Computed values

- orthorhombic Mg3CaO4 in Pmmm: r2SCAN θ_D from elastic constants 845.9 K